Calculated properties

r2SCAN predicts that an O atom (bonded to 1 In and 3 Zn; 3.83 Å from the defect) at interstitial H (charge -1; as a hydroxyl; nearest metals Zn at 2.4 Å, Zn at 2.4 Å, Zn at 2.5 Å, In at 2.7 Å and In at 3.0 Å) in amorphous In-Zn oxide (In:Zn = 1:1) (remark: not checked against measurements; a learned potential made the glass; it may ionize in a larger cell; metals trap two of the electrons, and in HSE06 such forms are almost never as stable as charge +1; without the cell's charged background, about 0.2 eV higher per unit of positive charge; with the core hole its sign may differ) has an initial-state O 1s binding energy relative to the average for oxygen in the defect-free film of -0.14 eV and an initial-state ΔBE(O 1s) vs. the same atom without the defect of 0.01 eV.

HSE06 ΔSCF on r2SCAN+rVV10 geometries gives an N atom (in C9H24HfN3; bonded to 2 C and Hf; one of 3 alike) of the adsorbed product of the step O-H* + Hf(NEtMe)4 → O-Hf(NEtMe)3* + HNEtMe on hydroxyl-covered β-Ga2O3(010) slab with 5.8 terminal and 5.8 bridging OH per nm² of surface (coverage 0.73 per nm²) (remark: not checked against measurements; the product may have lower forms) a change in N 1s binding energy from its value for N bonded to 2 C and one Hf in tetrakis(ethylmethylamido)hafnium(IV) vapour of -1.01 eV.

LAK on r2SCAN geometries gives an H atom (neighbours Ga at 1.59 Å (which has 3 O), Zn at 2.05 Å (4 O); nearest O at 2.51 and 2.65 Å) at an O vacancy holding one H (charge +1; as H on metal; the missing O was bonded to 2 Ga and 2 Zn; nearest metals Ga at 1.8 Å, Ga at 2.3 Å, Zn at 2.3 Å, Zn at 2.5 Å and Zn at 3.2 Å) in amorphous multicomponent oxide with In, Ga and Zn cations in a mole ratio of 1:3:6 (remark: such values missed their lab check, which had only other elements; a learned potential made the glass) a ²H quadrupole coupling C_Q (eQV_zz/h) of 0.072 MHz and an asymmetry parameter of the nuclear quadrupole interaction of 0.22.

PBEsol predicts that wurtzite AlN with Sc on 20.8% of the cation sites (stress-free, one quasi-random Al38Sc10N48 cell, uniform polarization reversal through the layered hexagonal structure) has a half the switched polarization along c of 119.5 μC/cm².

ωB97M-V//r2SCAN+rVV10 predicts that the reaction OH* + phenol → OPh* + H2O on amorphous Al2O3 with 7.2 OH per nm² (1.11 nm² cell) (remark: not checked against measurements; one patch of a glass that a learned potential made; other bonds change too; the slab has a lower form) has a ΔEr for non-interacting reactants going to non-interacting products of -0.66 eV and an energy required to desorb the gaseous product of 0.16 eV.

r2SCAN+rVV10//rev-vdW-DF2 gives the reaction C2H5* → C2H4* + H* on Si-terminated C49-TiSi2(021) (axes a < c < b) (remark: not checked against measurements) a reaction energy relative to isolated adsorbed species, without coadsorbate interactions of 0.28 eV.

r2SCAN+rVV10 gives RuO4 adsorbed on a full inhibitor layer of butyl(dimethylamino)dimethylsilane (bound by SiMe2(nBu)(NMe2) + H* → SiC6H15* + C2H7N; 0.7 per nm²) on methylated amorphous SiO2 with 2.8 × 10¹⁴ Si-CH3/cm² and 1.4 × 10¹⁴ OH/cm² (SiOCH model) (1.45 nm² cell) (remark: one patch of a glass that a learned potential made; the slab may have a lower form) a shortest ruthenium–oxygen distance, from the molecule to the surface of 3.21 angstrom, a vertical position of the precursor's Ru atom relative to the topmost non-hydrogen atom of the unperturbed layer, positive above of -1.6 angstrom and a net QTAIM (Bader) charge of the adsorbed species of -0.04 e.

r2SCAN ΔSCF on r2SCAN+rVV10 geometries gives a C atom (bonded to 3 H and C; 5.5 Å above the adsorbate-free surface's top heavy atom; one of 3 alike) of intact adsorbed Si(OEt)4 on (2×2)-O/Ru(0001) (0.25 ML, hcp hollow) (coverage 0.99 per nm²) (remark: not checked against measurements) an initial-state part of the C 1s shift (relative to C bonded to 3 H and C in gaseous Si(OEt)4, after adding the adsorbate-free surface's work function) of 1.76 eV.

r2SCAN + T-matrix and Boltzmann transport predicts that a Se dopant on an As site in As1 Ga1 (charge +1, no free-carrier scattering, 1e20 defects/cm³) (remark: this method missed its lab check on dopants that give free carriers) has an average defect scattering rate of 0.5 THz phonons from mass contrast alone of 3.7e-05 ns⁻¹, an average defect scattering rate of 1 THz phonons from mass contrast alone of 0.00070 ns⁻¹, an average defect scattering rate of 1.5 THz phonons from mass contrast alone of 0.0052 ns⁻¹, an average defect scattering rate of 2 THz phonons from mass contrast alone of 0.038 ns⁻¹, an average defect scattering rate of 3 THz phonons from mass contrast alone of 0.063 ns⁻¹ and an average defect scattering rate of 4 THz phonons from mass contrast alone of 0.024 ns⁻¹.

r2SCAN predicts that RhAl (CsCl-type) (100) plane, Rh-terminated, no roughness or adsorbates (primitive surface cell) (remark: not checked against measurements) has a proportion of electrons scattered into another band on reflection of 0.01.

r2SCAN gives the Σ83(119)[1-10] symmetric tilt grain boundary in fcc gold (remark: this method missed its lab check; a lower structure may exist; may depend on the cell's size) a GBE (grain boundary energy) of 0.289 J m-2 and a ΔV/A of 0.24 angstrom.

LAK on r2SCAN geometries predicts that a Zn atom (bonded to 4 O at 1.91 to 2.04 Å) in amorphous InGaZnO4 (cooled at 270 K/ps) (defect-free, quenched sample 8) (remark: such values missed their lab check; a learned potential made the glass) has a C_Q (e²qQ/h) of ⁶⁷Zn of -26.0 MHz.

optB88-vdW//rev-vdW-DF2 gives the reaction of adsorbed WCl5 with adsorbed AlH2 to form adsorbed WCl4 and AlH2Cl on W(110) (remark: this method puts whole depositions too far uphill) a reaction energy relative to isolated adsorbed species, without coadsorbate interactions of -0.90 eV.

r2SCAN ΔSCF on r2SCAN+rVV10 geometries predicts that a Hf atom (in C9H24HfN3; bonded to 3 N, and to 2 Ge of the surface) of the adsorbed product of the step Hf(NEtMe)4 → Hf(NEtMe)3* + NEtMe* on Ge(100)-p(2×2) (clean, buckled dimers) (coverage 0.78 per nm²) (remark: not checked against measurements; the product may have lower forms; less sure for a transition metal in a compound) has an initial-state part of the Hf 4f7/2 shift (relative to Hf bonded to 4 N in gaseous Hf(NEtMe)4) of 2.93 eV.

HSE06 ΔSCF on r2SCAN+rVV10 geometries gives a C atom (bonded to 3 H and C; one of 2 alike) of intact adsorbed acetylacetone (enol) on bare monoclinic-phase ZrO2 (-111) substrate (coverage 0.75 per nm²) (remark: not checked against measurements; at best metastable, as a reacted form is lower) a C 1s XPS chemical shift vs. C bonded to 3 H and one C (1.50 Å bond to its heavy neighbor) in gaseous acetylacetone of -1.09 eV.

HSE06 gives Ru_Mo defect in a free-standing 2H-MoSe2 monolayer (remark: such values missed their lab check) a (2+/+) CTL above the VBM of -0.09 eV, a (2+/+) CTL below the CBM of 2.07 eV, an ε(+2/+1) vs. vacuum of -5.81 eV, a (+/0) CTL above the VBM of 0.72 eV, a donor ionization energy (+/0) of 1.26 eV and an ε(+1/0) vs. vacuum of -5.00 eV.